Calculated properties

[r2SCAN meta-GGA] Nb2MoRu in P4/mmm, neutral Mo vacancy, 32-atom cell: density of states within about 0.4 eV of the Fermi level = 0.521 states/eV per atom
[HSE06+D3(BJ)] TaHf2S4Te2 in P3m1, trigonal, substitutional vanadium impurity at the Ta site, 1 in 4: density of states within about 0.4 eV of the Fermi level = 0.199 states/eV per atom, spin polarisation near the Fermi level = -0.36 %, net spin moment of the cell = 2.994 μB, largest spin moment on one atom = 2.365 μB
[r2SCAN+D3(BJ)-ATM] IrGa4Al in I4/mcm: density of states within about 0.4 eV of the Fermi level = 0.350 states/eV per atom
[vdW-DF2] Mn3Ru3ZnP4 in P-6m2, B substituting for P (9-fold site), 1 in 12: density of states within about 0.4 eV of the Fermi level = 0.714 states/eV per atom, spin polarisation near the Fermi level = -14.69 %, net spin moment of the cell = 22.13 μB, largest spin moment on one atom = 2.506 μB
[r2SCAN meta-GGA] ordered MgGa4.5Al0.5 in P4/mmm, tetragonal, substitutional Zn impurity at the Ga site (ZnGa) (site 1 of 4), 1 in 18: density of states within about 0.4 eV of the Fermi level = 0.341 states/eV per atom
[r2SCAN meta-GGA] Al5Cr2Hf in C2/m, monoclinic, substitutional Ti impurity at the Hf site (TiHf), 1 in 4: density of states within about 0.4 eV of the Fermi level = 0.379 states/eV per atom, spin polarisation near the Fermi level = -8.91 %, net spin moment of the cell = 26.36 μB, largest spin moment on one atom = 3.259 μB
[r2SCAN meta-GGA] Bi2Pd4Ca3 in C2/m, monoclinic, neutral Pd monovacancy (VPd) (10-fold site), 36-atom cell: density of states within about 0.4 eV of the Fermi level = 0.327 states/eV per atom
[HSE06 hybrid DFT] Cu3Au-type Ir3Ta, substitutional In impurity at the Ir site (InIr), 1 in 24: density of states within about 0.4 eV of the Fermi level = 0.250 states/eV per atom